Simulation summary

crystal; symmetry; system; method; result
Ga2SSi; I-42d, no. 122; temperature: 300, grain: 20, mass of: S, mass: 79.0; Boltzmann equation in r²SCAN, with S's mass set to 79; "κl,avg (300 K, BTE, r2SCAN, mass of one element modified) 10.72 W/m·K; lattice thermal conductivity along the most conductive direction at room temperature (BTE, r2SCAN, atomic mass of one element changed) 10.85 W/m·K; lowest directional κL at room temperature (r2SCAN, phonon BTE, mass of one element altered) 10.48 W/m·K; κ_lat anisotropy ratio (max/min) at room temperature from the r2SCAN phonon BTE with mass substitution on a single element 1.04; isotopically pure average lattice thermal conductivity at room temperature (r2SCAN, BTE, one element's mass changed) 10.88 W/m·K; mean fractional linewidth ⟨Γ/ω⟩ at room temperature from the phonon BTE (r2SCAN, one element assigned a different mass) 0.90 %"
Y2MnFeO6; P21/c; temperature: 300; Boltzmann equation in r²SCAN; "mean fractional phonon linewidth ⟨Γ/ω⟩ at room temperature from r²SCAN 2.5 %; wave-like tunneling fraction of the lattice thermal conductivity at room temperature calculated with r2SCAN 11.95 %"
AlCu2InTe4; I-4, no. 82; -; Boltzmann equation in r²SCAN+rVV10; "ratio of coherence conductivity κc to total lattice thermal conductivity κL at room temperature (BTE with the r2SCAN functional) 0.89 %; max/min LTC anisotropy at room temperature (DFT-r2SCAN + BTE) 1.08; lattice thermal conductivity along the least conductive direction at room temperature (BTE, r2SCAN) 7.85 W/m·K; r2SCAN BTE mode-averaged phonon linewidth normalized by frequency at room temperature 1.18 %; average lattice thermal conductivity at room temperature (r2SCAN+rVV10) 8.3 W/m·K"
LaMg2P2; P-3m1, no. 164; (10-13) slab; DFT-PBEsol; electron work function 3.18 eV
Cd2TeSe; R3m; -; phonons at Γ and the response to a field (r²SCAN+rVV10); "εs (AMSET input) 10.5; effective polar phonon frequency in energy units 23 meV"
Sc5Si3; P6_3/mcm, no. 193; -; DFT (r2SCAN); "⟨ε2^inter⟩ (λ = 800–2500 nm) 22.5; spectrally averaged (700–1350 nm) volume-normalised absorption of a small nanosphere in water 4.5 μm² per μm³; spectrally averaged (400–700 nm) volume-normalised absorption of a small nanosphere in water 16.2 μm² per μm³"
OPYZn; R-3m, no. 166; -; r²SCAN+rVV10; net spin moment 0.00 μB/atom
Br8Li5Mo; Cmmm, no. 65; -; r²SCAN+U; "calculated density 3.85 g/cc; decomposition energy (negative if stable) 0 meV per atom"